First-principles data

1. wurtzite GaN, substitutional Fe impurity at the Ga site next to Be in an interstitial position, charge +1, Cs symmetry, local vibrational mode: the 3rd highest of 7, in a phonon gap: r2SCAN meta-GGA fraction of the mode's kinetic energy on an N atom 1.64 Å from the defect's Be (larger fraction of 2 such atoms) 0.33, fraction of the mode's kinetic energy on an N atom 1.64 Å from the defect's Be (smaller fraction of 2 such atoms) 0.31, mode kinetic energy fraction on the defect Be 0.10, fraction of the mode's kinetic energy on one N atom 1.79 Å from the defect Be atom 0.04
2. 3C-SiC [F-43m], B on Si's site next to B on Si's site, 3C polytype, charge -1, Cs symmetry, local vibrational mode: the highest of 4, mostly of atoms other than the defect's B and B, in a phonon gap: r2SCAN meta-GGA kinetic energy fraction of the mode localized on the larger contributor of the 2 C neighbors at 1.66 Å from the defect B 0.34, lower of the kinetic energy distribution (KED) fractions for the 2 carbon atoms 1.66 Å from the defect's boron 0.30, mode kinetic energy fraction on the defect B with the shorter nearest-neighbor B–C distance 0.05